formula  space group  case  theory  remark  result
[Ba(C2H6O7P2)(H2O)6] species in an aqueous medium  -  distorted capped square antiprismatic, singlet, ligand bound by 1 alcohol OH and 2 phosphoryl O, protonated at coordinated alcohol O and phosphoryl O ×2; ligand, in any protonation state: 1-hydroxyethane-1,1-diphosphonate  B3LYP-D4/C-PCM with no outer waters  -  O-H bond distance (most positive H) 0.972 angstrom; zero-point vibrational energy 647.8 kJ/mol; co-ordination number of the barium centre 9
a-InGaZnO (In:Ga:Zn = 4:2:3)  -  O atom (bonded to 1 In, 2 Ga and 1 Zn; to 2 In, 2 Ga and 1 Zn without the defect; 2.80 Å from the defect) at an O vacancy holding one H (charge -1; as H on metal; the missing O was bonded to 2 In and 1 Ga; nearest metals Ga at 1.7 Å, In at 2.1 Å, Zn at 2.7 Å, In at 3.4 Å and Zn at 3.5 Å)  r²SCAN  such values missed their lab check; a learned potential made the glass; it may ionize in a larger cell; metals trap two of the electrons, and in HSE06 such forms are almost never as stable as charge +1; includes a lasting rearrangement of the glass  NQCC C_Q for ¹⁷O -3.81 MHz; quadrupole asymmetry parameter η 0.60
amorphous In-Ga-Zn oxide (In:Ga:Zn = 5:1:6)  -  O atom (bonded to 1 In and 3 Zn; 3.08 Å from the defect) at an O vacancy (charge 0; the missing O was bonded to 4 In; nearest metals In at 1.5 Å, In at 2.1 Å, In at 2.2 Å, In at 2.6 Å and Zn at 3.7 Å)  HSE06 on r²SCAN geometries  such values missed their lab check; a learned potential made the glass  NQCC C_Q for ¹⁷O -2.36 MHz
a-InGaZnO (In:Ga:Zn = 5:1:3)  -  O atom (bonded to 1 Ga and 2 Zn; 2.59 Å from the defect) at interstitial H (charge -1; as H on metal; nearest metals Zn at 1.7 Å, In at 1.8 Å, Zn at 2.6 Å, Zn at 3.1 Å and Ga at 3.2 Å)  r²SCAN  not checked against measurements; a learned potential made the glass; usually not the lowest form at this charge; without the cell's charged background, about 0.2 eV higher per unit of positive charge; with the core hole its sign may differ  O 1s binding energy shift without final-state effects, relative to the O average in the defect-free film -0.30 eV; initial-state chemical shift of the O 1s XPS binding energy from the same atom's defect-free value -0.10 eV
ordered Hf0.5Zr0.5O2  Pc  C substituting for O, polar orthorhombic phase, Hf and Zr in alternate (001) planes, charge +3, spin 1/2, on the O site with 2 Hf and 2 Zr at a mean 2.19 Å, about C1 symmetry, nucleus: O with 1 C at 1.38 Å, 2 Zr at 2.16 to 2.48 Å and 1 Hf at 2.29 Å, 1.38 Å from the atom with the most spin  HSE  -  ¹⁷O A-tensor eigenvalue of smallest magnitude 5.13 MHz; ¹⁷O HFC principal value Aii (second largest in magnitude) 6.55 MHz; ¹⁷O HFC principal value Aii (greatest in magnitude) -40.5 MHz; core-polarization contribution to the ¹⁷O isotropic hyperfine coupling constant 11.1 MHz
low-density amorphous InGaZnO4 (5.53 g/cm³)  -  Zn atom (neighbours O at 1.88, 1.88, 1.95 and 2.03 Å; nearest metal In at 2.96 Å; 3.88 Å from the defect) at interstitial H (charge +1; as a hydroxyl; nearest metals Zn at 2.4 Å, In at 2.6 Å, In at 2.7 Å, Ga at 2.9 Å and In at 3.4 Å)  HSE06 on r²SCAN geometries  such values missed their lab check; a learned potential made the glass; includes a lasting rearrangement of the glass  ⁶⁷Zn C_Q 25.1 MHz; quadrupole asymmetry parameter η 0.64
HF-treated amorphous HfO2 with 3.3 HF/nm² adsorbed on a surface that started with 6.7 OH/nm²  -  1.20 nm² surface cell  r²SCAN+rVV10  a rebuilt layer, which a real surface needn't reach; one patch of a glass that a learned potential made  mean net atomic charge (Bader) before modification, surface Hf that gains 1 added F neighbors 2.71 e; mean Bader charge of surface Hf bonded to 1 added F, after modification 2.73 e; starting mean length of the surviving Hf–O back bonds at surface Hf to which 1 added F will be bonded 2.116 angstrom; post-modification average Hf–O back-bond distance (unbroken bonds) at surface Hf sites with 1 added F 2.100 angstrom
gaseous RhCl2(NH2)⁻  -  doublet, anion of: amidodichlororhodium  r²SCAN-D4//ωB97X-D3(BJ)  -  E_elec(S = 3/2) − E_elec(S = 1/2) 0.47 eV
amorphous MoO3, OH coverage 4.1 nm⁻² (native MoOx model)  -  reaction O-H* + Hf(NMe2)4 → O-Hf(NMe2)3* + HNMe2 (Hf(NMe2)4 = tetrakis(dimethylamido)hafnium) at a full inhibitor layer of (dimethylamino)trimethylsilane (bound by SiMe3(NMe2) + H* → SiC3H9* + C2H7N; 2.7 per nm²), less one molecule per cell,, 1.46 nm² supercell  r²SCAN+rVV10  not checked against measurements; one patch of a glass that a learned potential made  ΔE_rxn (separated reactants → adsorbed products) -1.93 eV; overall reaction energy, separated reactants to separated products -1.44 eV
2-atom Ir nucleus on a Cu(100) substrate  -  lowest-energy structure found, unreacted with the surface  r²SCAN+rVV10  this method missed its lab check  average adatom–adatom binding energy per atom of the cluster, isolated-adatom reference (positive = attractive) 0.55 eV; detachment energy of one atom to an isolated adatom 1.10 eV; energy per atom above the bulk-metal reference 2.00 eV; Eb/n relative to isolated gas-phase atoms (positive = bound) 5.57 eV
NiAl(110) (clean surface)  -  C atom (in C4F4; bonded to F and 2 C) of reacted hexafluorobutadiene (split into 2 × F (on Al) and C4F4 (on Al and Ni)), coverage 1.08 × 10¹⁴ cm⁻²  r²SCAN ΔSCF on r²SCAN+rVV10 geometries  not checked against measurements; other products may be lower  core-level C 1s binding-energy shift (relative to C bonded to 2 C and F in gaseous C4F6, after adding the adsorbate-free surface's work function) -3.29 eV; initial-state part of the C 1s shift (relative to C bonded to 2 C and F in gaseous C4F6, after adding the adsorbate-free surface's work function) 0.12 eV; final-state (screening) part of the C 1s shift (relative to C bonded to 2 C and F in gaseous C4F6, after adding the adsorbate-free surface's work function) -3.41 eV
Cl on O's site in amorphous In-Ga-Zn oxide (In:Ga:Zn = 3:1:1)  -  at an O site originally bonded to Ga at 1.85 Å, Ga at 1.95 Å, In at 2.16 Å  HSE  a learned potential made the glass; not checked against measurements; one site in one model  (1-/1+) charge transition level below the CBM -1.60 eV
H loss from SiH3OC(CH3)(CHC(CH3)(O))* to give SiH2OC(CH3)(CHC(CH3)(O))* + H* on RhSi(011) (MnP-type, Si-terminated, axis convention b < a < c)  -  -  harmonic transition-state theory on r²SCAN+rVV10//rev-vdW-DF2  the same calculation in rev-vdW-DF2 missed its lab check on barriers; a lower, chelated state may have been missed; the saddle is mainly another motion than the bond's breaking  log10 of the rate constant of the forward reaction in s⁻¹ at 200 °C 12.0; log10 of the rate constant of the forward reaction in s⁻¹ at 300 °C 12.1; log10 of the rate constant of the forward reaction in s⁻¹ at 400 °C 12.2
CH2OH(ads) → HCHO(ads) + H(ads) on Si-terminated Mo5Si3(110)  -  -  r²SCAN+rVV10//rev-vdW-DF2  not checked against measurements  reaction energy at infinite separation of the adsorbed species -1.08 eV
H⁺ fragment ion production via e⁻ + PH(SiH3) → P(SiH3) + H⁺ + 2e⁻ in the gas phase  -  -  PBE0-D3(BJ)//ωB97X-D3(BJ)  not checked against measurements  minimum energy thermochemically required for the reaction at 0 K 16.81 eV
BN  F-43m  arsenic replacing boron at the intrinsic stacking fault on the (111) plane, charge state 0  r²SCAN  -  Bader charge on As at the site closest to the fault plane 1.57 e; shortest interatomic distance from As at the site adjacent to the fault plane (closest site) 1.84 angstrom; Bader charge of As far from the fault 1.61 e; shortest bond length of As in the bulk-like region away from the fault 1.812 angstrom; relaxation volume Ω_rel in the bulk-like region distant from the fault 12.2 Å³